Calculated properties

According to HSE, In substituting for Ga in GaAl3Sb4 (Pm) (1 in 4) has a calculated largest E_g near the Fermi energy of 1.237 eV and a calculated energy gap between occupied and unoccupied states of 1.237 eV.
According to GGA-PBEsol, MoP2 (100) (Cmc2_1, no. 36) (9.4 Å thick film) has a workfunction of 4.4 eV.
According to HSE, a neutral Si vacancy (V(Si)) in a sheet of AlPSiS (supercell size: 48 atoms) (remark: doubtful) has an ionization energy of 6.3 eV.
According to PET-MAD-S 1.6 (machine-learned potential), a neutral Ta vacancy (V(Ta)) in Ti4TaN4 (I4/m, no. 87) (supercell size: 36 atoms, reference: pure elements) has an E_f of 2.3 eV.
According to HISS, In-site Hf (Hf(In)) (site 1 of 5) in In5AlAs2Sb4 (Pm, no. 6) (1-in-10 replacement) has a calculated largest E_g near the Fermi energy of 0.807 eV and a calculated energy gap between occupied and unoccupied states of 0.000 eV.
According to r²SCAN+SOC, P-site Ge (Ge(P)) (next to 4 Ga) in ordered In0.25Ga0.75P (Amm2, no. 38) (1-in-16 replacement) (remark: doubtful: it includes the strain energy of another functional's geometry) has a substitution energy E_sub of 1.5 eV.
According to HSE, Sb substituting for Te (site 5 of 6) in MgCd2Te3 (P3m1) (1 in 18) (remark: doubtful) has a net μ_spin per cell of 0.002 Bohr magnetons and a maximum site-projected spin moment of 0.004 Bohr magnetons.
At the HSE level, the (10-10) surface of Sc2Au3In (P-3m1) (8.2 Å film) (remark: doubtful: it includes the strain energy of another functional's geometry) shows a surface formation energy of 1.2 J/m2.